DFT results

BEEF-vdW gives Cd2SnSiAs4 (space group I-42m) an E_form of -0.1 eV atom⁻¹.

r2SCAN predicts that NaBaAs (space group F-43m) has an E_form of -1.0 eV atom⁻¹.

SevenNet-0+D3(BJ) (machine-learned potential) gives Ag2 In2 S1 Se5 Zn2 (space group P1, triclinic) an E_form of -0.5 eV atom⁻¹.

PET-MAD-S 1.6 (machine-learned potential) predicts that C1 Cl1 La1 N2 (space group P2_1/m, monoclinic) has an E_form of -1.5 eV atom⁻¹.

PET-MAD-S 1.6 (machine-learned potential) predicts that Cd1 Cl2 Fr1 I1 (space group P4/mmm, tetragonal) has an E_form of -1.6 eV atom⁻¹.

r2SCAN-L gives Mg3 O2 Se1 (space group Cmc2_1, orthorhombic) an E_form of -2.3 eV atom⁻¹.

MACE-MPA-0 (machine-learned potential) predicts that Cd1 Mg3 O4 (space group C2/m, monoclinic) has an E_form of -2.4 eV atom⁻¹.

r2SCAN+SOC predicts that N4 Nb1 Zr3 (space group I4/mmm, tetragonal) has an E_form of -1.7 eV atom⁻¹.

HSE06 predicts that Y2CuGa3 (space group Cm) (remark: doubtful: it includes the strain energy of another functional's geometry) has an E_form of -0.7 eV atom⁻¹.

HSE06 predicts that Cu1 La2 Pt1 (space group Amm2, orthorhombic) has an E_form of -0.7 eV atom⁻¹.

HSE06 gives NbAgAu (space group P63/mmc) an E_form of 0.1 eV atom⁻¹.

LDA gives Al3 As2 P1 (space group I-4m2, tetragonal) (remark: doubtful: it includes the strain energy of another functional's geometry) an E_form of -0.5 eV atom⁻¹.

HSE06 predicts that Ag3 Ba2 Ga1 (space group Pmm2, orthorhombic) has an E_form of -0.3 eV atom⁻¹.

PET-OMat-S (machine-learned potential) gives Ga1 Hf1 Ru2 (space group P4/mmm, tetragonal) an E_form of -0.6 eV atom⁻¹.

optPBE-vdW predicts that HfZrSi2As2 (space group P4mm) has an E_form of -0.7 eV atom⁻¹.

r2SCAN predicts that Ba1 Cu1 Ir2 (space group R3m, rhombohedral) has an E_form of -0.2 eV atom⁻¹.

r2SCAN+SOC predicts that Ba1 La2 Pt8 Sr1 (space group Immm, orthorhombic) (remark: doubtful: it includes the strain energy of another functional's geometry) has an E_form of -0.9 eV atom⁻¹.

MS1 predicts that O2 Sb1 Y2 (space group I4/mmm, tetragonal) has an E_form of -2.9 eV atom⁻¹.

HSE06 predicts that Ag1 Au3 Zn4 (space group R-3m, rhombohedral) has an E_form of -0.2 eV atom⁻¹.

r2SCAN gives Ba2Bi (space group I4/mmm) an E_form of -1.0 eV atom⁻¹.

BEEF-vdW predicts that CaCu5-type SrPt5 has an E_form of -0.5 eV atom⁻¹.

PBEsol predicts that Co4 Ge6 Mo1 W1 (space group I4/mmm, tetragonal) has an E_form of 0.0 eV atom⁻¹.

PET-MAD-S 1.6 (machine-learned potential) predicts that F6 Pb1 Rb2 Zn1 (space group Fm-3m, cubic) has an E_form of -2.8 eV atom⁻¹.

PBEsol predicts that wurtzite gallium nitride (space group P6_3mc, hexagonal) has an E_form of -0.6 eV atom⁻¹. Measurements on it find a formation enthalpy of -37.7 kcal/mol (standard heat of formation extracted from N2 equilibrium pressure curve, equilibrium N2 pressure).

PBEsol+D3(BJ) predicts that CaZn3SeTe3 (space group R3m) (remark: doubtful: it includes the strain energy of another functional's geometry) has an E_form of -0.6 eV atom⁻¹.

LDA predicts that Cd1 Hg3 Se2 Te2 (space group R3m, rhombohedral) has an E_form of -0.2 eV atom⁻¹.

PBEsol predicts that B6 N1 P5 (space group P3m1, trigonal) has an E_form of -0.3 eV atom⁻¹.

MACE-MPA-0 (machine-learned potential) gives K2NiF4-type strontium orthotitanate an E_form of -3.2 eV atom⁻¹. In experiments on it, the formation enthalpy is -2287.4 kJ/mol (298 K).

LAK gives BeCu2 (space group I4/mmm) an E_form of 0.0 eV atom⁻¹.

PBEsol predicts that CaNi3Al2 (space group P6/mmm) has an E_form of -0.5 eV atom⁻¹.

HSE06 gives Au1 Bi1 Ca1 (space group P6_3mc, hexagonal) (remark: doubtful: it includes the strain energy of another functional's geometry) an E_form of -0.7 eV atom⁻¹.

r2SCAN predicts that Ba2 In3 Sn1 (space group Cm, monoclinic) has an E_form of -0.6 eV atom⁻¹.